First-principles data

1. ordered Sn0.375Ge0.625 (space group No. 215): DFT-PBEsol heat of formation 0.04 eV atom⁻¹
2. SrMg2Rh2 (space group No. 127): DFT-PBEsol (remark: without LO-TO splitting) top zone-centre optical mode 303 cm⁻¹
3. 1T-PdTe2: DFT-r2SCAN lattice parameter a 4.066 Å, lattice parameter c 5.261 Å [experimental value: a = 4.037, c = 5.126 Å (Cd(OH)2 type, 293 K, X-ray powder diffraction)]
4. AlB2 (space group No. 191), (10-11) face, 10.2 Å film: HISS (remark: doubtful) work function Φ 4.27 eV
5. FeAl6Ge2 (space group No. 189), (10-10) face, 11.7 Å film: DFT-PBEsol (remark: doubtful) work function Φ 3.90 eV
6. CaHfCu4Al2 (space group P-6m2), Ti substituting for Hf, 1 in 4: DFT-r2SCAN substitution energy E_sub 0.26 eV
7. MgLa2CBi (space group No. 123), cadmium-for-magnesium substitution (Cd_Mg), 1 in 6: DFT-HSE06 substitution energy E_sub 0.43 eV
8. Ti5Te4 (space group I4/m): DFT-PBEsol DOS within ~0.2 eV of EF 0.738 states/eV per atom
9. DyCuOSe (space group No. 129), (100) face, 3.8 Å film: PET-OMat-S (machine-learned potential) (remark: not the ground state) surface energy γ 0.59 J m⁻²
10. Ti2NbCo3 (space group Imma), (001) surface, 17.6 Å film: MS-PBEl work function Φ 4.13 eV
11. Rb2Cd2OS2 (space group No. 2): DFT-r2SCAN atomic volume 25.4 A^3/atom
12. Ba3LaRu2O9 (space group No. 194), neutral antisite ruthenium on the barium sublattice (Ru_Ba) (9-fold site), 30-atom cell: DFT-PBEsol (remark: doubtful: the moment doesn't fit the electron count, so bands are partly filled on this k-mesh) DOS within ~0.4 eV of EF 0.488 states/eV per atom, spin polarization ratio near the Fermi energy -16.38 %, total magnetic moment per cell 3.794 μ_B, largest local spin magnetic moment μ_spin 0.797 μ_B
13. AgSCO3F3 (space group No. 148): rev-vdW-DF2 computed smallest direct gap 3.330 eV
14. NbPd2 (space group No. 139): DFT-HSE06 DOS within ~0.2 eV of EF 0.401 states/eV per atom, average band velocity magnitude at EF 5.220 10⁵ m/s
15. AuAg8 (space group No. 139), (110) face, 12.2 Å film: v2-sregTM computed bandgap energy 0.00 eV
16. Ca2MgCu3Sn4 (space group No. 21), lithium-for-copper substitution (Li_Cu) (8-fold site), 1 in 9: DFT-HSE06 DOS within ~0.4 eV of EF 0.313 states/eV per atom
17. YCuZn (space group P-62m), (10-10) surface, 6.1 Å film: DFT-PBEsol DOS within ~0.2 eV of EF 0.977 states/eV per atom
18. ordered Cd0.75Zn0.25S0.5Te0.5 (space group No. 25), neutral antisite tellurium on the cadmium sublattice (Te_Cd) (next to 4 S), 32-atom cell: DFT-HSE06 computed width of the largest electronic gap close to EF 0.883 eV, computed energy gap between occupied and unoccupied states 0.883 eV, total magnetic moment per cell 2 μ_B, largest local spin magnetic moment μ_spin 0.724 μ_B
19. Ru2Rh2NiAl5 (space group No. 99), (110) face, 4.2 Å film: DFT-PBEsol DOS within ~0.2 eV of EF 0.887 states/eV per atom
20. L12 Mn3Sb (space group Pm-3m), (111) surface, 8.7 Å film: DFT-PBEsol net magnetization 1.65 μB/atom
21. Ti3SiO8 (space group No. 156): vdW-DF-C09 (remark: doubtful: it includes the strain energy of another functional's geometry) enthalpy of mixing ΔH_mix from the P63/mmc end members SiO2 and TiO2 -2.007 meV atom⁻¹
22. SrAc2S2H4 (space group No. 139), (100) face, 6.2 Å film: vdW-DF-cx E_vac − E_CBM 3.01 eV
23. SrRh2O6 (space group No. 162), neutral strontium self-interstitial (Sr_i), 27-atom cell, from the pure elements: SevenNet-l3i5 (machine-learned potential) E_f -3.86 eV
24. CoVO4 (space group No. 63): DFT-HSE06 computed bandgap energy 3.11 eV